First-principles data

Calculations on Mg on the Si site adjacent to F on the O site in alpha-quartz silicon dioxide (P3₂21) (lowest-energy configuration for each charge state) with hybrid DFT (HSE06) (remark: the supercell may bias an open shell's anisotropy; its two charges lie on unlike sites or axes; not checked against measurements) yield a (0/-1) charge transition level above the VBM at -1.5% hydrostatic volume change of 1.932 eV, a (0/-1) charge transition level above the VBM at +1.5% hydrostatic volume change of 1.921 eV, a defect level E(0/-1) − Ev, (001) biaxial strain of -2% of 2.013 eV, a (0/-1) charge transition level above the VBM at -1% strain under uniaxial stress along [100], most favorable defect orientation of 1.927 eV and a (0/-1) charge transition level above the VBM at +1% strain under uniaxial stress along [100], most favorable defect orientation of 1.898 eV.

Calculations on a Zn atom (bonded to 4 O at 1.93 to 2.05 Å) in amorphous In-Ga-Zn-O (In:Ga:Zn = 2:1:3) (pristine structure from quench run 5) with LAK on r2SCAN geometries (remark: such values missed their lab check; a learned potential made the glass) yield a ⁶⁷Zn quadrupolar coupling constant C_Q of 21.3 MHz.

Calculations on a Ga atom (neighbours O at 1.84, 1.84 and 1.86 Å; H at 1.67 Å; nearest metal Ga at 3.01 Å; 1.67 Å from the defect) at interstitial H (charge -1; as H on metal; nearest metals Ga at 1.7 Å, Zn at 1.7 Å, Ga at 2.5 Å, In at 3.5 Å and In at 3.6 Å) in amorphous In-Ga-Zn oxide (In:Ga:Zn = 2:3:1) with LAK ΔSCF on r2SCAN geometries (remark: not checked against measurements; a learned potential made the glass; usually not the lowest form at this charge; includes a lasting rearrangement of the glass; without the cell's charged background, about 0.2 eV higher per unit of positive charge) yield a Ga 2p XPS binding energy shift vs. the mean over Ga atoms in the defect-free film of 0.03 eV.

With rev-vdW-DF2, we obtain for Ru(hfac)2(CO)2 adsorbed on Ru(0001) precovered with 5.0 H per nm² (1.59 nm² cell, hfac: hexafluoroacetylacetonate) (remark: the search may have missed a lower arrangement of the layer) a smallest bond length between O of the adsorbate and Ru of the surface of 2.04 Å, a smallest bond length between C of the adsorbate and Ru of the surface of 2.18 Å, a longest ruthenium-carbon bond length in the adsorbate of 1.87 Å, a longest carbon-oxygen bond length in the adsorbate of 1.42 Å, a longest ruthenium-oxygen bond length in the adsorbate of 2.18 Å and a largest C-C bond length inside the adsorbate of 1.55 Å.

Calculations on Sb substitutional at the Se site of freestanding single-layer 1T-ZrSe₂ with rev-vdW-DF2 (remark: such values missed their lab check) yield an E(+1/0) - E_VBM of 0.15 eV, an E_CBM - E(+1/0) of 0.31 eV, a defect level ε(+1/0) with respect to the vacuum level of -5.61 eV, an E(0/−1) - E_VBM of 0.30 eV, an E_CBM - E(0/−1) of 0.15 eV and a defect level ε(0/-1) with respect to the vacuum level of -5.46 eV.

Calculations on a S interstitial defect in cobalt monosilicide (P2₁3) (preferred site, S from H₂S with H₂ evolution) with PBEsol on rescaled r2SCAN geometries (remark: not checked against measurements; the small cell strains the interstitial, raising its energy) yield an E_sol (no ZPE) of 6.66 eV and an impurity solution energy after r2SCAN zero-point correction of 6.61 eV.

With DD-PBE0 on HSE06 geometries, we obtain for W on the Hf site adjacent to Si on the Hf site in monoclinic hafnium dioxide (P2₁/c) (-1 charge state, S = 1/2, symmetry close to C1) (remark: may be spin-contaminated) a total net spin on hafnium atoms of 0.03 electrons, a total net spin on oxygen atoms of 0.08 electrons, a total net spin on silicon atoms of -0.60 electrons and a total net spin on tungsten atoms of 1.49 electrons.

Calculations on Ti on the Al site adjacent to Be on the Al site in wurtzite aluminium nitride (P6₃mc) (-1 charge state, S = 1/2, symmetry close to Cs) with r2SCAN on HSE06 geometries yield a total net spin on aluminum atoms of 0.07 electrons, a total net spin on beryllium atoms of 0.00 electrons, a total net spin on nitrogen atoms of 0.08 electrons and a total net spin on titanium atoms of 0.85 electrons.

Calculations on Ga on Zr's site in monoclinic ZrO2 (P21/c) (net spin 3 μB at charge +2 and 2 μB at charge +1) with DD-r2SCAN (remark: the same atoms are lower as another defect) yield a ΔQ in the one-dimensional configuration coordinate diagram (+2/+1) of 2.52 amu^½ Å and a largest single-atom relaxation between charge states +2 and +1 of 0.13 Å.

Calculations on a Mo interstitial defect in wurtzite gallium(III) nitride (P6₃mc) (charge +2, spin 1, about Cs symmetry, nucleus: Ga with 4 N at 1.93 to 1.96 Å, 3.88 Å from the atom with the most spin) with hybrid DFT (HSE06) (remark: the isotropic part lacks core polarization) yield a ⁶⁹Ga principal hyperfine coupling constant (smallest in magnitude) of 27.0 MHz, a ⁶⁹Ga principal hyperfine coupling constant (second largest in magnitude) of 28.4 MHz and a ⁶⁹Ga A-tensor eigenvalue of largest magnitude of 34.3 MHz.

Calculations on oxygen vacancy (V_O) in amorphous indium gallium zinc oxide with In:Ga:Zn = 1:4:1 (averaged over sites) with DD-PBE0 + transition-state theory with r2SCAN prefactors (remark: a learned potential made the glass; not checked against measurements; in r2SCAN it would probably ionise first at most sites; a larger cell would probably lower r2SCAN's barrier at most sites) yield a log10 of the vacancy hop rate (s⁻¹), lowest-barrier hop, charge state 0, 100 °C of -13.1, a log10 of the vacancy hop rate (s⁻¹), lowest-barrier hop, charge state 0, 250 °C of -5.3 and a log10 of the vacancy hop rate (s⁻¹), lowest-barrier hop, charge state 0, 400 °C of -1.0.

With DFT (r2SCAN), we obtain for Si on the La site adjacent to N on the O site in A-type lanthanum(III) oxide (defect charge 0, O site with CN = 4, host d(O–La) = 2.37–2.45 Å) (remark: such values missed their lab check) an O 1s initial-state CLS (binding-energy scale, perfect-crystal reference) of one atom at a distance of 4.3 Å from the defect centre of -0.35 eV.

With HSE06 on r2SCAN geometries, we obtain for a Ga atom (bonded to 4 O; 2.67 Å from the defect) at interstitial H (charge -1; as a hydroxyl; nearest metals Ga at 2.4 Å, Ga at 2.7 Å, Ga at 2.7 Å, Zn at 2.7 Å and Zn at 2.7 Å) in amorphous In-Ga-Zn oxide (In:Ga:Zn = 1:3:2) (remark: such values missed their lab check; a learned potential made the glass; metals trap two of the electrons, and in HSE06 such forms are almost never as stable as charge +1; includes a lasting rearrangement of the glass; the sign means little, as η is near 1) a C_Q(⁷¹Ga) of 26.2 MHz.

Calculations on Si–H oxidation in Si(SiH₃)₃–H (Si model cluster) by HO₂⁻(aq) (1 additional explicit water molecule(s), etchant 1 mol/L, stepwise oxidation) with LC-ωPBE-D3(BJ)/SMD//B3LYP-D4 (remark: this method missed its lab check; in ωB97M-V/SMD it lies below a neighboring minimum, so is no barrier from that side; with so few waters the separated reactants lie too high, so the etchant seems too reactive) yield a ΔG‡(TS1) vs. separated reactants (Si–O formation, 25 °C) of 35.3 kJ mol⁻¹.

With r2SCAN on HSE06 geometries, we obtain for Ga on the Sn site adjacent to F on the O site in rutile stannic oxide (P4₂/mnm) (charge +1, spin 1/2, about Cs symmetry, nucleus: Sn with 6 O at 2.02 to 2.21 Å, 2.21 Å from the atom with the most spin) a Voronoi spin population of the atom of -0.007 electrons.

Calculations on Cl on O's site next to Zn on Cu's site in Cu2O (Pn-3m) (in its lowest form at each charge) with DFT (r2SCAN) (remark: the supercell may bias an open shell's anisotropy; not checked against measurements) yield a min. slope of formation energy vs. (001) biaxial tensile strain across orientational variants of the defect, q = +1, EF = VBM of -56 meV/%, a biaxial strain coefficient of the defect formation energy ((001) plane, tensile positive), highest value over all orientations, charge state +1, Fermi energy at the valence-band edge of 15 meV/%, a rate of change of the formation energy with uniaxial-stress tensile strain along [110], q = +1, Fermi energy at the valence band edge, lowest value over orientations of -13 meV/% and a max. dE_f/dε over orientations (uniaxial stress ∥ [110], tensile ε > 0, q = +1, EF = E_VBM) of 6 meV/%.

Calculations on an ordered monolayer of the phosphonic acid C4H11O3P (R-PO(OH)2 → RPO3H* + ½ H2, R = butyl) on bare CoSi2(111), ending in a Si-Co-Si trilayer (surface density 4.1 molecules per nm², 2 in each cell) with BEEF-vdW on rev-vdW-DF2 geometries (remark: not checked against measurements) yield a work function of the bare surface of 5.37 eV.

Calculations on a single Sb adatom at a triangular-microfacet step edge (B step) on the (111) face of Ir with DFT (PBEsol) yield a ΔE(terrace → step foot) of -0.697 eV.

Calculations on an O atom (neighbours Zn at 1.93 Å (which has 4 O), Ga at 1.96 Å (4 O), In at 2.14 Å (5 O), In at 2.58 Å (6 O); 2.04 Å from the defect) at an O vacancy with one H 3.9 Å away (charge -1; as H on metal; the missing O was bonded to 1 In, 2 Ga and 1 Zn; the metals nearest to the vacant site are Ga at 1.8 Å, In at 2.0 Å, In at 2.2 Å, Zn at 2.5 Å and In at 3.2 Å) in amorphous In-Ga-Zn-O (In:Ga:Zn = 1:2:1) with HSE06 ΔSCF on r2SCAN geometries (remark: not checked against measurements; a learned potential made the glass; the structure isn't a minimum in HSE06; metals trap two of the electrons, and in HSE06 such forms are almost never as stable as charge +1; without the cell's charged background, about 0.2 eV higher per unit of positive charge) yield an O 1s XPS binding energy shift vs. the mean over O atoms in the defect-free film of -1.02 eV.

Calculations on a Ga atom (bonded to 4 O; 2.62 Å from the defect) at interstitial H (charge -1; as H on metal; nearest metals In at 1.8 Å, Ga at 1.9 Å, Ga at 2.6 Å, In at 2.7 Å and Ga at 3.2 Å) in amorphous In-Ga oxide (In:Ga = 1:2) with DFT (r2SCAN) (remark: not checked against measurements; a learned potential made the glass; usually not the lowest form at this charge; without the cell's charged background, about 0.2 eV higher per unit of positive charge; with the core hole its sign may differ) yield an initial-state gallium 1s core-electron binding energy minus its mean value in the film without defects of -0.01 eV and an initial-state contribution to the Ga 1s binding energy shift, referenced to the same atom with no defect present of 0.05 eV.

Calculations on NH₂⁻ formation from Mn(NH₂)(CO)₃ by gas-phase DEA with loss of neutral Mn(CO)₃ with B2GP-PLYP-D3(BJ)//ωB97X-D3(BJ) (remark: not checked against measurements; the double hybrid and the other functionals disagree; spin-contaminated) yield an Eth (thermochemical, 0 K) of 3.63 eV.

Calculations on AlH3(N(CH3)3) adsorbed on Al/Ir-terminated IrAl(110) precovered with 3.9 Al per nm² (1.02 nm² of surface per periodic cell) with RPBE//rev-vdW-DF2 (remark: the same calculation in rev-vdW-DF2 missed its lab check on clean surfaces; the surface itself rearranges; it may split as it lands) yield an adsorption energy penalty vs. the clean surface (positive = weaker binding) of 1.59 eV.

With hybrid DFT (HSE06), we obtain for As on Sn's site in Zn2SnO4 (P4122) (with the pure elements as reservoirs) (remark: not checked against measurements) a formation energy with the Fermi level at midgap of 0.59 eV, a ground-state defect charge for EF − EV = Eg/2 of 1 e and a formation energy at the VBM for charge state +1 of -1.06 eV.

With DFT (PBEsol), we obtain for the band of the antisymmetric C-H stretch of CH3 bonded to three Mo (one mode per cell) at the reacting site after the step GaMe3 → GaMe2* + Me* on bare Mo(110) (1.1 nm² cell) (remark: the product may have lower forms) an average length of the bonds undergoing the stretching vibration of 1.135 Å.